First-principles data

[r2SCAN meta-GGA] cubic Sr3Ta4O12 (space group Im-3m), (411)-oriented surface: surface energy σ = 1.40 J m-2
[r2SCAN meta-GGA] Hf5BN4 (space group R-3m): magnetic moment per atom = 0.00 μB/atom